Computed values

Calculations on Pd at the Rh(111)/β-Si3N4(0001) coincidence interface (interfacial solute density of one atom per 1.56 nm², 25:3 surface cells in coincidence at 30°, Si3N4 side strained by 2% and 2%) with GGA-PBEsol (remark: the same calculation in r2SCAN missed its lab check; an idealized interface, with no sites tried inside the Si3N4; the fracture surfaces are metastable; includes a transfer of charge that parted faces wouldn't have) yield a Rice-Wang ΔW_sep per solute, solute retained on the cleaved Si3N4 surface (< 0 embrittling) of 0.35 eV. Calculations on a Ga atom (bonded to 4 O at 1.85 to 1.87 Å) in amorphous Ga-Zn mixed oxide with a molar Ga-to-Zn ratio of 5:1 (defect-free quenched configuration #5) with r²SCAN with semicore states (remark: such values missed their lab check; a learned potential made the glass) yield a gallium-71 quadrupolar coupling C_Q of -18.9 MHz. With r²SCAN+rVV10, we obtain for a single W adatom on Cu(111) with Ge in a quarter of its top layer (remark: the adatom is metastable, as it's lower once it enters or rearranges the surface; functionals disagree on its spin; the added element's arrangement is assumed) an energy change on swapping places with a surface atom of -2.826 eV. With r²SCAN, we obtain for BAs (space group F-43m) doped with Mg to 2.3×10²¹ cm⁻³ (6.25% substitution of B) (periodic neutral impurities, r2SCAN lattice of the undoped host, spin-orbit coupling neglected) (remark: the same calculation in HSE06 missed its lab check) a theoretical ΔE_g on doping (host-like band edges) of -0.251 eV. With r²SCAN+rVV10, we obtain for the etch step SF4(g) → F (on 1 Ga) + SF3 (on 1 P) (SF4 breaking its S-F bond) on clean (110) surface of GaP (surface unit cell of 1.25 nm²) a ZPVE correction to ΔE_rxn (product relative to separated reactants) of 0.00 eV. With r²SCAN on r²SCAN+rVV10 geometries, we obtain for a C atom (bonded to 3 H and C; one of 4 alike) of intact adsorbed SiH3(NiPr2) on fluorinated m-HfO2(-111) slab with 18.3 F atoms per nm² of surface (adsorbed at a surface density of 0.76 × 10¹⁴ per cm²) (remark: the surface is metastable, as it has a lower form; a bond of the surface opens) a Q_Bader of C (ground state) of 0.00 e, a Bader charge of C with the core hole (hole charge included) of -1.09 e, a Bader electron gain ΔN of the adsorbate in response to core ionization (overestimates the transferred charge) of 0.07 and a range of initial-state C 1s core-level shifts among like atoms (max − min) of 0.27 eV. Calculations on coordination of the NO3⁻ anion to [Ru(NO3)(H2O)5]⁺ in water to yield neutral [Ru(NO3)2(H2O)4] and release one H2O (ligand, in any protonation state: nitrate) with ωB97M-V/SMD//B3LYP-D4 with 12 explicit outer waters (remark: this method missed its lab check; the method's mean absolute error on like measurements is 2.5 log units) yield a log₁₀ K_bind (25 °C) of -1.0 and a standard reaction Gibbs energy at 25 °C of 5.5 kJ/mol. Calculations on an Al atom (bonded to H and 2 C) of intact adsorbed AlHMe2 on bare Ir(111) (coverage 0.98 per nm²) with RPBE ΔSCF on r²SCAN+rVV10 geometries (remark: not checked against measurements; at best metastable, as a reacted form is lower; a charge-transfer final state, so the main line may lie higher) yield a core-level Al 2p3/2 binding-energy shift (relative to Al bonded to H and 2 C in gaseous AlHMe2, after adding the adsorbate-free surface's work function) of -1.16 eV. Calculations on cyclo[CH2CH2CH2CH2CH2](ads) → cyclo[CH2CH2CH2CH2CH](ads) + H(ads) on Mo/Si-terminated MoSi2(110) (tetragonal phase) with harmonic transition-state theory on RPBE//rev-vdW-DF2 yield a log10 of the reverse rate coefficient in s⁻¹ per surface site at 300 °C, for unit coverages of the reacting species of 7.5 and a log10 of the reaction probability per gas-surface collision at 300 °C of -16.0. With RPBE on r²SCAN+rVV10 geometries, we obtain for a wurtzite Al0.67Sc0.33N(0001) film sandwiched between two Mo(110) electrodes under short-circuit boundary conditions (8 cation planes thick, ordered alloy with zigzag chains of the rarer cation, bcc Mo strained to fit the film, abrupt single-domain model, with W in place of the metal of the electrode's first plane at its top interface) (remark: not checked against measurements; such voltages were far off in lab checks, mostly with the wrong sign) a built-in bias from the top-minus-bottom electron barrier difference at zero electric displacement of -0.01 V. Calculations on the aqueous cleavage of the Si-C bond of SiF3-CH2SiH3 (a cluster model of SiC or SiCO) by water (helped by NH3) (3 further explicit waters, etchant at 1 mol/L, associative path) with r²SCAN-D4/SMD//B3LYP-D4 (remark: this method missed its lab check) yield a Gibbs energy of activation at 25 °C taken as the largest increase from the reactants or any preceding minimum of 121.9 kJ/mol and a base-10 logarithm of the per-bond Eyring rate in s⁻¹ at 25 °C and an etchant concentration of 1 mol L⁻¹ of -8.6. With rev-vdW-DF2, we obtain for Si-for-Se substitution in a freestanding 1T-phase HfSe2 monolayer (remark: not checked against measurements) a formation energy when neutral (from diamond-structure Si and solid Se) of 4.10 eV. With LAK on r²SCAN geometries, we obtain for an In atom (bonded to 6 O; 3.81 Å from the defect) at an O vacancy holding one H (charge +1; as H on metal; the missing O was bonded to 2 In and 2 Zn; nearest metals Zn at 1.9 Å, In at 2.2 Å, In at 2.3 Å, Zn at 2.7 Å and In at 3.8 Å) in amorphous In-Zn mixed oxide with a molar In-to-Zn ratio of 5:1 (remark: such values missed their lab check, which had only other elements; a learned potential made the glass; the sign means little, as η is near 1) a QCC C_Q for In-115 of -182 MHz. Calculations on the surface dissociation step SiH3OCH(CH3)2* + * → SiH2OCH(CH3)2* + H* on Si/Ti-terminated Ti5Si3(0001) with harmonic transition-state theory on optB88-vdW//rev-vdW-DF2 (remark: the same calculation in rev-vdW-DF2 missed its lab check on barriers; the program warned about an electronic state; the saddle has no imaginary mode on a rigid slab; the barrier may be too low, as DFT didn't follow the whole path; it probably has a faster way to split; the saddle is mainly another motion than the bond's breaking) yield a log10(k_f/s⁻¹) at 200 °C of 9.3, a log10(k_f/s⁻¹) at 300 °C of 9.9, a log10(k_f/s⁻¹) at 400 °C of 10.4 and a log10 of the reverse rate coefficient in s⁻¹ per surface site at 300 °C, for unit coverages of the reacting species of 0.8. Calculations on CH3 on Cl/Rh(211) at an Cl precoverage of 5.6 atoms/nm² (1.07 nm² surface supercell) with optB88-vdW//rev-vdW-DF2 (remark: the same calculation in rev-vdW-DF2 missed its lab check on clean surfaces) yield an adsorption energy E_ads (negative = bound) of -1.91 eV and an adsorption energy relative to that on the clean surface (positive = destabilized) of 0.44 eV. With PBE0-D3(BJ)//ωB97X-D3(BJ), we obtain for the product complex of the gas-phase ligand exchange Mo((CH3)3CN)2(N(CH3)2)2 + SiH2Cl2 → MoH((CH3)3CN)2(N(CH3)2) + SiHCl2N(CH3)2 (multiplicity = 1) (remark: not checked against measurements) a 298 K enthalpy referenced to the isolated reactants of -63.4 kJ/mol. Calculations on the reaction SiH3N(CH3)2* → SiH2N(CH3)2* + H* on Si-terminated tetragonal WSi2(112) precovered with 9.6 CO per nm² (1.24 nm² cell) with harmonic transition-state theory on rev-vdW-DF2 (remark: this method missed its lab check on clean surfaces' barriers; the surface itself rearranges; the layer rearranges into a lower form than its reference; an adsorbed state may be short-lived; the layer has a lower arrangement that the search missed; the barrier may be far too high, as the path may not begin at the reactant's lowest pose; the saddle has no imaginary mode on a rigid slab; counts from the reactant's rearranged layer; the search may have missed a lower arrangement of the layer; may include a further rebuilding of the surface; the layer is metastable; may be too fast, as any rise to the separated fragments isn't counted) yield a log10(k_f/s⁻¹) at 200 °C of 5.9, a log10(k_f/s⁻¹) at 300 °C of 7.1 and a log10(k_f/s⁻¹) at 400 °C of 7.9. With r²SCAN, we obtain for ZrO2:Ca (Pca2₁, 6.25% cation-site substitution, 3.12% of O sites vacant for charge balance) ((001) thin film under +2% epitaxial strain, equal biaxial, one Zr30Ca2O62 SQS supercell, single-domain, Cartesian 1 along the longest lattice vector of the polar cell, 3 along +P with fluorite as the zero of polarization) (remark: not checked against measurements; the polar phase is strongly distorted; functionals disagree widely) an e33 of -2.50 C/m2. Calculations on solute Mg at the coherent Ir(111)/Ru(0001) heterointerface (replacing one Ir atom 3.3 Å from the interface, one solute per 0.77 nm², 1:1 commensurate surface cells, twist angle 0°, in-plane strains of 0.5% and 0.5% in Ru) with r²SCAN (remark: not checked against measurements; an idealized interface, with no sites tried inside the Ru) yield an E_seg vs. substitutional solute in bulk Ir (E_seg < 0: segregation favored) of 0.04 eV. With GGA-PBEsol, we obtain for the He interstitial in magnesia (Fm-3m, No. 225) (at the global minimum of its migration energy profile) (remark: not checked against measurements) a defect relaxation volume for q = 0 of 6.7 Å^3. Calculations on the H2O* + Cl* → HCl* + OH* step on the (001) facet of the η2 phase of CuAl with Al/Cu termination, Miller indices referred to axes b < c < a with harmonic transition-state theory on optB88-vdW//rev-vdW-DF2 (remark: the same calculation in rev-vdW-DF2 missed its lab check on barriers) yield a log10 of the reverse rate coefficient in s⁻¹ per surface site at 300 °C, for unit coverages of the reacting species of 12.0. With harmonic transition-state theory on optB88-vdW//rev-vdW-DF2, we obtain for Al(C2H5)3* → Al(C2H5)2* + C2H5* on C2H5-precovered (4.0 nm⁻²) Al/Rh-terminated RhAl(110) (1.01 nm² surface supercell) (remark: the same calculation in rev-vdW-DF2 missed its lab check on clean surfaces' barriers; it may split as it lands; the barrier may be too high, as the path starts above the reactants' lowest state; the layer rearranges into a higher form than its reference, and a lower one may exist; the saddle is mainly another motion than the bond's breaking; may be too fast, as any rise to the separated fragments isn't counted) a log10(k_f/s⁻¹) at 200 °C of 4.0, a log10(k_f/s⁻¹) at 300 °C of 5.4 and a log10(k_f/s⁻¹) at 400 °C of 6.5. Calculations on Si:V (Fd-3m, [V] = 7.7×10²⁰ cm⁻³, 1.56% of Si sites) (periodically repeated neutral dopants, lattice constants fixed at the undoped r2SCAN values) with r²SCAN yield a mean Δa/a_0 (free cell) of 0.167 % and a solute lattice expansion coefficient (linear strain per solute number density) of 2.16 Å^3. With transition-state theory on r²SCAN+rVV10, we obtain for the reaction CCl4(g) → CCl3* + Cl* (dissociative adsorption; CCl3 goes to the As atom and Cl to the Ga atom) at a threefold atom at the trench's edge and the dimer atom that it bears (bare Ga and bare As) on clean GaAs(001)-β2(2×4) (2.55 nm² cell) (remark: this method missed its lab check on barriers; a carrier lies partly on the slab's underside; a spin crossing wasn't calculated; a structure isn't fully relaxed; its electronic state is in doubt; the path was followed in a higher electronic state) a log rate (base 10, s⁻¹ per free site) with the gas at 1 Torr as the initial state, at 400 °C of 3.2, a log rate (base 10, s⁻¹ per free site) with the gas at 1 Torr as the initial state, at 550 °C of 3.1, a log rate (base 10, s⁻¹ per free site) with the gas at 1 Torr as the initial state, at 700 °C of 3.1, a lg(k/s⁻¹), adsorbed state → TS, at 400 °C of 10.2, a lg(k/s⁻¹), adsorbed state → TS, at 550 °C of 10.6 and a lg(k/s⁻¹), adsorbed state → TS, at 700 °C of 10.9. With r²SCAN+rVV10 with HSE06 band edges, we obtain for Si incorporated on the Te sublattice in ordered Mg0.75Cd0.25Te (P-43m, No. 215) (alloy with ordered site occupancies) a zero-phonon energy for hole capture at a centre of charge -1 of 1.40 eV, a Franck–Condon relaxation energy on hole trapping by the -1 charge state of 0.44 eV, an average phonon energy ⟨ħω⟩ for hole trapping at a defect of charge -1 of 25 meV, a lower-bound estimate of the Huang–Rhys parameter S for hole trapping in charge state -1 of 17.8, a crossing-point barrier for nonradiative multiphonon hole capture by the center in charge state -1 of 0.52 eV and a photoluminescence linewidth at room temperature for recombination of a valence-band hole with the defect in charge state -1 of 0.37 eV. With r²SCAN with HSE06 band edges, we obtain for Se incorporated on the As sublattice in luzonite Ga0.75Al0.25As (alloy with ordered site occupancies) (remark: this method missed its lab check) a maximum stable charge state, q_max of 1 e and a lower limit of the stable charge states of 0.00 e. Calculations on the breaking of the Y-O bond by HCl(aq) in yttrium silicate modeled as the cluster Y(OH)2(H2O)-OSi(OH)3 (with 3 extra waters treated explicitly, 1 mol L⁻¹ preassembled etchant, metal first coordinates the incoming group) with ωB97M-V/C-PCM//B3LYP-D4 (remark: this method missed its lab check; the change with temperature is unreliable; the metal has fewer neighbors than in many solids, so may react far more easily than its film; the metal may hold too few waters; ωB97M-V's barriers on metals are below measured ones; forms with a further bridge, which can be much lower, were left out) yield a log10 of the reaction rate per bond in 1/s from the Eyring equation at 80 °C with the preassociated etchant complex at 1 M of 7.2. Calculations on a Ga atom (bonded to 4 O at 1.85 to 1.90 Å) (the lower in coupling of 2 such) in amorphous In-Ga mixed oxide with a molar In-to-Ga ratio of 1:1 (defect-free quenched configuration #7) with r²SCAN with semicore states (remark: such values missed their lab check; a learned potential made the glass) yield a gallium-71 quadrupolar coupling C_Q of 14.0 MHz. With RPBE, we obtain for diffusion of the pair of substitutional O and a vacancy on N sites along the Σ11 (113)[1-10] symmetric tilt grain boundary in rock-salt TiN (remark: not checked against measurements) a barrier height for diffusive migration along [1-10] of 1.93 eV, a barrier height for diffusive migration along [33-2] of 2.67 eV, a lowest-direction migration energy relative to bulk of -1.08 eV and a migration barrier in the easiest direction minus the bulk's, plus the segregation energy of -1.74 eV. Calculations on interstitial H in amorphous In-Hf oxide (In:Hf = 5:1) (charge -1, with H bonded to In at 1.74 Å, In at 2.05 Å, and 2.43 Å from the nearest O) with r²SCAN (remark: a learned potential made the glass; this method's wavenumbers just missed their lab check) yield an ω_max of H (harmonic) of 1830 1/cm and a H Bader charge of -0.40 e. With r²SCAN with a full core hole, we obtain for an O atom (neighbours Ga at 1.90 Å (which has 4 O), Ga at 1.92 Å (4 O), Zn at 1.98 Å (4 O), In at 2.39 Å (6 O)) in amorphous phase of InGaZnO4 (3 K/ps quench) (defect-free, melt-quenched sample 8, broadened by 1 eV, energy scale aligned to the experimental peak of ZnO) (remark: such values missed their lab check; a learned potential made the glass) a leading-edge position of the O K-edge XAS at σ_abs = 0.25 Mb of 533.14 eV, an O K-edge XAS centroid (528–548 eV) of 538.54 eV, a location of the 1st of 2 maxima in the O K-edge absorption cross-section of 535.0 eV and an energy of the 2nd of 2 peaks in the O K-edge XANES of 538.3 eV. With HSE06 on r²SCAN+rVV10 geometries, we obtain for ZrO2:Ga (Pca2₁, 6.25% cation-site substitution, 1.56% of O sites vacant for charge balance) (ε_xx = ε_yy = -1% referred to the polar phase's (001) plane, this phase's own lowest-energy orientation, one SQS realization, Zr30Ga2O63) (remark: not checked against measurements) a theoretical band gap (counting any defect levels) of 5.2 eV.